Calculated properties

Within r2SCAN+rVV10 with HSE06 band edges, Sn_Sb in potassium antimonide (KSb) (P2₁/c, monoclinic) (Wyckoff position 4e at (0.32, 0.17, 0.62)) is found to have a (+1/0) donor level above the valence band of 0.01 eV, a (+1/0) donor level below the conduction band of 1.22 eV, a (0/-1) acceptor level above the valence band of 0.74 eV and a (0/-1) acceptor level below the conduction band of 0.49 eV. Within HSE06, a nearest-neighbor Se_As–Se_As pair in gallium arsenide (GaAs) (remark: the host may rearrange around Se_As–Se_As(0); at or just beyond a band edge in HSE06) is found to have a (+2/0) transition level above the valence band of 1.35 eV and a (+2/0) transition level below the conduction band of 0.00 eV. V_Be in cadmium beryllium oxide (Cd₂BeO₃) (Cmc2₁, orthorhombic) was studied in HSE06, where its (+2/0) transition level above the valence band equals 0.83 eV, its (+2/0) transition level below the conduction band equals 1.32 eV, its (0/-2) transition level above the valence band equals 1.67 eV and its (0/-2) transition level below the conduction band equals 0.48 eV. Within DD-RSH-CAM, V_F in cadmium tin fluoride (CdSnF₆) (R3̄, rhombohedral) is found to have a (+1/-1) transition level above the valence band of 7.87 eV and a (+1/-1) transition level below the conduction band of 2.48 eV. V on La's site in LaVO4 (P21/c) was studied in HSE06 (remark: further charges may be stable), where its (+3/+2) triple donor level above the valence band equals 0.30 eV, its (+3/+2) triple donor level below the conduction band equals 4.85 eV, its (+2/0) transition level above the valence band equals 2.25 eV, its (+2/0) transition level below the conduction band equals 2.90 eV, its (0/-1) acceptor level above the valence band equals 3.52 eV and its (0/-1) acceptor level below the conduction band equals 1.63 eV. Within r2SCAN with HSE06 band edges, V_O in In₇GeIrO₈ (F4̄3m, cubic) (Wyckoff position 16e at (0.6, 0.6, 0.6)) is found to have a (+2/0) transition level above the valence band of 1.20 eV and a (+2/0) transition level below the conduction band of 0.19 eV. Within HSE06, V_Ca in orthorhombic Ca₃AsN (on the 8d position, fractional coordinates 0.22, 0.02, 0.72) (remark: further charges may be stable) is found to have a (-1/-2) double acceptor level above the valence band of 0.12 eV and a (-1/-2) double acceptor level below the conduction band of 1.58 eV. Si on Al's site in InAl3As4 (P-43m) was studied in HSE06 (remark: further charges may be stable), where its (+1/-1) transition level above the valence band equals 2.08 eV and its (+1/-1) transition level below the conduction band equals 0.10 eV.